First-principles data

formula	space group	case	functional	remark	substitution energy [eV]
Zn<sub>8</sub>S<sub>3</sub>Se<sub>4</sub>Te	P3m1	Ga replacing Zn (site 2 of 8), 1 out of 24	PET-OMAD-S (machine-learned potential)	-	0.81
HfPt<sub>3</sub>S<sub>8</sub>	C2/m	Bi replacing Pt (site 2 of 2), 1 out of 9	r2SCAN	doubtful: it includes the strain energy of another functional's geometry	1.19